Calculated properties

Formula & Symmetry & Functional & Spectral reflectance R(λ) at 450 nm [%] & Spectral reflectance R(λ) at 550 nm [%] & Spectral reflectance R(λ) at 633 nm [%] & Spectral reflectance R(λ) at 650 nm [%] \\
\hline
Sc4IrAg & No. 216 & r²SCAN & 51 & 60 & 58 & 57 \\